Simulation summary

Crystal  Space group  System  Method  Remark  Result  experiment
wurtzite HgS(11-20)  -  slab thickness = 8.3 Å  PBE  -  computed min. direct gap 1.014 eV  bulk HgS (α (cinnabar, hexagonal), P3121): band gap 2.0 eV
InAlSb2  P3m1  (11-20) surface, 6.7 Å film  r2SCAN+D4  -  computed min. direct gap 1.124 eV  -
AlB2-type ZrB2(11-20)  P6/mmm, No. 191  slab thickness = 9.4 Å  PBE  doubtful: it includes the strain energy of another functional's geometry  E_surf 3.44 J/m²  -
Cd6SSe5  Cm, No. 8  neutral V_Se defect (site 5 of 5), 24-atom host supercell, chemical potentials taken from the elemental phases  LDA  -  defect formation energy 2.64 eV  -
GeBi2Sb2Te7  P-3m1, No. 164  neutral Te_Bi defect, 36-atom host supercell, chemical potentials taken from the elemental phases  rev-vdW-DF2  doubtful  defect formation energy 1.24 eV  -
InGaCuO4  R3m, No. 160  neutral V_O defect (next to 1 Ga), 28-atom supercell  PBE  -  net μ_spin per cell 1.405 Bohr magnetons; maximum local spin moment 0.416 Bohr magnetons  -
ilmenite-type LiNbO3  R-3  (0001) surface, 14.2 Å film  PBEsol  -  E_surf 0.28 J/m²  -
NiAu  R-3m  -  PBEsol  -  net magnetic moment μ 0.23 μB/atom  -
coccinite (HgI2)  -  two-dimensional (2D) nanosheet, 2-layer-thick film  LDA (VWN)  -  computed min. direct gap 1.335 eV  bulk HgI2 (tetragonal, P42/nmc): band gap 2.13 eV (298 K)
A15 Ti3Ir  -  neutral Ir_Ti defect, 32-atom cell, Ir-rich growth conditions  r²SCAN  -  defect formation energy -2.44 eV  -
NbVN2  P-6m2, No. 187  -  PW91  doubtful: it includes the strain energy of another functional's geometry  heat of formation -1.16 eV/atom  -
Ag3Sb  Pmmn, No. 59  Pb_Ag defect (site 1 of 2), with 4.17% lead  PBEsol  -  a-axis lattice constant 4.850 Å; unit-cell edge length b 6.024 Å; c-axis length 5.239 Å; ⟨dNN⟩ (dopant site, 12-fold coordination) 3.121 Å; volume change per atom 2.734 %  -
TiB  Pnma, No. 62  neutral O_i defect, 32-atom supercell  PBE  -  DOS near EF (about ±0.4 eV) 0.492 states/eV per atom  -
Ga3Al3As2PSb3  P31m, No. 157  -  PBE  -  aggregate compressional wave velocity VP 4.807 km s⁻¹; transverse elastic wave velocity in the polycrystal 2.782 km s⁻¹; ΘD (elastic) 309.8 K  -
BiSb7Te12  R3m, No. 160  -  HSE06  doubtful: it includes the strain energy of another functional's geometry  formation energy referenced to the R-3m phases of Bi2Te3 and Sb2Te3 0.394 meV/atom  -
WIrRu2O8  P2/m  -  PBE  -  average distance between Ru and its 6 nearest neighbours 2.014 Å; average distance between Ir and its 6 nearest neighbours 1.994 Å  -